DFT results

monoclinic HfO2 in P21/c, Mo on Hf's site, net spin 1 μB at charge +1 and 2 μB at charge 0
functional: DD-r2SCAN
(0/+) CTL above the VBM: 2.87 eV
(0/+) CTL below the CBM: 3.71 eV